Computed values

tetragonal Fr3SeF7 in P4/mbm | r2SCAN meta-GGA | electrons per atom (filled shells, Se 4p) 1.7 | band centre from the valence band top (filled shells, Se 4p) -6.42 eV | electrons per atom (filled shells, F 2p) 5.6 | band centre from the valence band top (filled shells, F 2p) -2.91 eV
rhombohedral GaCo4Mn2Ge in R-3m | r2SCAN meta-GGA | electrons per atom (filled shells, Mn 3d) 5.8 | band centre from the Fermi level (filled shells, Mn 3d) -2.27 eV | electrons per atom (filled shells, Co 3d) 8.0 | band centre from the Fermi level (filled shells, Co 3d) -1.78 eV | electrons per atom (filled shells, Ga 4s) 1.2 | band centre from the Fermi level (filled shells, Ga 4s) -7.65 eV
hexagonal AlCoHf in P-62m | r2SCAN meta-GGA | electrons per atom (filled shells, Hf 5d) 3.1 | band centre from the Fermi level (filled shells, Hf 5d) -2.36 eV | electrons per atom (filled shells, Co 3d) 7.9 | band centre from the Fermi level (filled shells, Co 3d) -1.96 eV | electrons per atom (filled shells, Al 3p) 2.4 | band centre from the Fermi level (filled shells, Al 3p) -3.05 eV
orthorhombic Sn2Tl2RbCl7 in Imm2 | r2SCAN+rVV10 | electrons per atom (filled shells, Rb 4p) 6.0 | band centre from the valence band top (filled shells, Rb 4p) -10.48 eV | electrons per atom (filled shells, Tl 6s) 1.9 | band centre from the valence band top (filled shells, Tl 6s) -4.14 eV | electrons per atom (filled shells, Tl 6p) 0.8 | electrons per atom (filled shells, Sn 5s) 1.8
Ca2NiTa2O8 in C2/c | r2SCAN+U | electrons per atom (filled shells, Ni 3d) 8.2 | band centre from the valence band top (filled shells, Ni 3d) -2.42 eV | electrons per atom (filled shells, Ta 5d) 2.4 | band centre from the valence band top (filled shells, Ta 5d) -3.65 eV | electrons per atom (filled shells, O 2p) 5.0 | band centre from the valence band top (filled shells, O 2p) -2.35 eV
cubic SnCuPdRh in F-43m | r2SCAN meta-GGA | electrons per atom (filled shells, Rh 4d) 8.6 | band centre from the Fermi level (filled shells, Rh 4d) -2.57 eV | electrons per atom (filled shells, Pd 4d) 9.4 | band centre from the Fermi level (filled shells, Pd 4d) -3.68 eV | electrons per atom (filled shells, Cu 3d) 9.8 | band centre from the Fermi level (filled shells, Cu 3d) -2.61 eV
tetragonal PtPdBaSb2 in I4/mmm | r2SCAN+rVV10 | electrons per atom (filled shells, Ba 5p) 6.0 | band centre from the Fermi level (filled shells, Ba 5p) -13.48 eV | electrons per atom (filled shells, Pd 4d) 9.5 | band centre from the Fermi level (filled shells, Pd 4d) -2.60 eV | electrons per atom (filled shells, Pt 5d) 9.1 | band centre from the Fermi level (filled shells, Pt 5d) -3.77 eV
monoclinic Sn4CaSr3O12 in Pm | r2SCAN meta-GGA | electrons per atom (filled shells, Sn 5s) 0.6 | band centre from the valence band top (filled shells, Sn 5s) -6.40 eV | electrons per atom (filled shells, Sn 5p) 0.9 | band centre from the valence band top (filled shells, Sn 5p) -3.54 eV | electrons per atom (filled shells, O 2p) 5.2 | band centre from the valence band top (filled shells, O 2p) -1.61 eV
TbOsB4 in Pbam | r2SCAN meta-GGA | electrons per atom (filled shells, Tb 5d) 2.1 | band centre from the Fermi level (filled shells, Tb 5d) -4.54 eV | electrons per atom (filled shells, Os 5d) 6.7 | band centre from the Fermi level (filled shells, Os 5d) -3.70 eV | electrons per atom (filled shells, B 2p) 2.5 | band centre from the Fermi level (filled shells, B 2p) -5.13 eV
orthorhombic MnHf2 in Cmcm | r2SCAN meta-GGA | electrons per atom (filled shells, Hf 5d) 3.2 | band centre from the Fermi level (filled shells, Hf 5d) -1.82 eV | electrons per atom (filled shells, Mn 3d) 5.5 | band centre from the Fermi level (filled shells, Mn 3d) -2.83 eV
C13H15NO4Zn in P-1 | r2SCAN+rVV10 | electrons per atom (filled shells, C 2p) 2.7 | band centre from the valence band top (filled shells, C 2p) -5.54 eV | electrons per atom (filled shells, O 2p) 4.7 | band centre from the valence band top (filled shells, O 2p) -4.37 eV
Heusler MnCo2Si in Fm-3m | r2SCAN meta-GGA | electrons per atom (filled shells, Co 3d) 8.0 | band centre from the Fermi level (filled shells, Co 3d) -2.21 eV | electrons per atom (filled shells, Mn 3d) 5.8 | band centre from the Fermi level (filled shells, Mn 3d) -2.50 eV | electrons per atom (filled shells, Si 3p) 3.2 | band centre from the Fermi level (filled shells, Si 3p) -4.77 eV
tetragonal Ag2KCs2F7 in I4/mmm | r2SCAN meta-GGA | electrons per atom (filled shells, F 2p) 5.7 | band centre from the Fermi level (filled shells, F 2p) -3.49 eV
KZrS2F in P21/m | r2SCAN meta-GGA | electrons per atom (filled shells, K 3p) 6.0 | band centre from the valence band top (filled shells, K 3p) -12.45 eV | electrons per atom (filled shells, Zr 4d) 2.3 | band centre from the valence band top (filled shells, Zr 4d) -3.10 eV | electrons per atom (filled shells, S 3p) 4.8 | band centre from the valence band top (filled shells, S 3p) -1.60 eV
Fr2ThSe3 in C2/m | r2SCAN+rVV10 | electrons per atom (filled shells, Th 6d) 2.2 | electrons per atom (filled shells, Th 5f) 0.6 | band centre from the valence band top (filled shells, Th 5f) -0.73 eV | electrons per atom (filled shells, Se 4p) 4.8 | band centre from the valence band top (filled shells, Se 4p) -1.14 eV
monoclinic KHICl in Pm | r2SCAN+rVV10 | electrons per atom (filled shells, Cl 3p) 5.4 | band centre from the valence band top (filled shells, Cl 3p) -3.02 eV
Ca2Ag3AsO6 in C2/m | r2SCAN meta-GGA | electrons per atom (filled shells, Ag 4d) 9.7 | band centre from the valence band top (filled shells, Ag 4d) -3.13 eV | electrons per atom (filled shells, As 4s) 0.7 | band centre from the valence band top (filled shells, As 4s) -9.86 eV | electrons per atom (filled shells, As 4p) 1.1 | band centre from the valence band top (filled shells, As 4p) -6.03 eV
triclinic Ru2LaNaO8 in P1 | r2SCAN meta-GGA | electrons per atom (filled shells, O 2p) 4.7 | band centre from the valence band top (filled shells, O 2p) -3.53 eV
orthorhombic ZnIr2LaCa in Imm2 | r2SCAN meta-GGA | electrons per atom (filled shells, Zn 3d) 10 | band centre from the Fermi level (filled shells, Zn 3d) -7.16 eV
BaAgAu2Zn2 in P-3m1 | r2SCAN meta-GGA | electrons per atom (filled shells, Zn 3d) 10 | band centre from the Fermi level (filled shells, Zn 3d) -7.62 eV
orthorhombic Mn2MgS4 in Imma | r2SCAN meta-GGA | electrons per atom (filled shells, Mn 3d) 5.2 | band centre from the valence band top (filled shells, Mn 3d) -3.38 eV | electrons per atom (filled shells, S 3p) 4.9 | band centre from the valence band top (filled shells, S 3p) -3.33 eV
PdPt2Be3 in P-3m1 | r2SCAN meta-GGA | electrons per atom (filled shells, Pd 4d) 9.2 | band centre from the Fermi level (filled shells, Pd 4d) -4.37 eV | electrons per atom (filled shells, Pt 5d) 8.9 | band centre from the Fermi level (filled shells, Pt 5d) -4.59 eV
hexagonal AgNd3SiSe7 in P63 | r2SCAN+rVV10 | electrons per atom (filled shells, Ag 4d) 9.7 | band centre from the valence band top (filled shells, Ag 4d) -3.96 eV | electrons per atom (filled shells, Nd 5d) 1.8 | electrons per atom (filled shells, Si 3p) 2.3 | electrons per atom (filled shells, Se 4p) 4.6 | band centre from the valence band top (filled shells, Se 4p) -2.33 eV
tetragonal InScLa14 in P4/mmm | r2SCAN meta-GGA | electrons per atom (filled shells, In 5s) 1.2 | band centre from the Fermi level (filled shells, In 5s) -5.24 eV | electrons per atom (filled shells, In 5p) 2.1 | band centre from the Fermi level (filled shells, In 5p) -1.29 eV
monoclinic In3SbSe6 in P21/m | r2SCAN+rVV10 | electrons per atom (filled shells, In 5s) 1.0 | band centre from the valence band top (filled shells, In 5s) -5.85 eV | electrons per atom (filled shells, In 5p) 1.6 | electrons per atom (filled shells, Sb 5s) 1.9 | band centre from the valence band top (filled shells, Sb 5s) -8.40 eV | electrons per atom (filled shells, Sb 5p) 2.4
tetragonal SnTiMg2 in P4/mmm | r2SCAN meta-GGA | electrons per atom (filled shells, Ti 3d) 3.2 | band centre from the Fermi level (filled shells, Ti 3d) -1.40 eV | electrons per atom (filled shells, Sn 5s) 1.6 | band centre from the Fermi level (filled shells, Sn 5s) -8.00 eV | electrons per atom (filled shells, Sn 5p) 3.9 | band centre from the Fermi level (filled shells, Sn 5p) -3.02 eV
Ag2Au8Ge in P4/mmm | r2SCAN meta-GGA | electrons per atom (filled shells, Ge 4p) 3.0 | band centre from the Fermi level (filled shells, Ge 4p) -4.38 eV
Mg2Rh3O8 in C2/m | r2SCAN meta-GGA | electrons per atom (filled shells, Rh 4d) 7.0 | band centre from the Fermi level (filled shells, Rh 4d) -3.23 eV | electrons per atom (filled shells, O 2p) 5.0 | band centre from the Fermi level (filled shells, O 2p) -3.94 eV
monoclinic ScErO2Se in P21/m | r2SCAN meta-GGA | electrons per atom (filled shells, Se 4p) 4.9 | band centre from the valence band top (filled shells, Se 4p) -1.60 eV
monoclinic Zn3Au8Ba3 in C2/m | r2SCAN meta-GGA | electrons per atom (filled shells, Ba 5p) 6.0 | band centre from the Fermi level (filled shells, Ba 5p) -13.72 eV | electrons per atom (filled shells, Au 5d) 9.8 | band centre from the Fermi level (filled shells, Au 5d) -4.53 eV | electrons per atom (filled shells, Zn 3d) 10 | band centre from the Fermi level (filled shells, Zn 3d) -7.50 eV
tetragonal SnBaAs2 in I4/mcm | r2SCAN+rVV10 | electrons per atom (filled shells, Ba 5p) 6.0 | band centre from the Fermi level (filled shells, Ba 5p) -13.65 eV | electrons per atom (filled shells, Sn 5s) 1.3 | band centre from the Fermi level (filled shells, Sn 5s) -7.87 eV | electrons per atom (filled shells, Sn 5p) 2.3 | electrons per atom (filled shells, As 4s) 1.7
cubic Zr4InS8 in F-43m | r2SCAN meta-GGA | electrons per atom (filled shells, In 5s) 1.1 | band centre from the Fermi level (filled shells, In 5s) -7.36 eV | electrons per atom (filled shells, In 5p) 1.4 | electrons per atom (filled shells, Zr 4d) 2.7 | electrons per atom (filled shells, S 3p) 4.6 | band centre from the Fermi level (filled shells, S 3p) -4.21 eV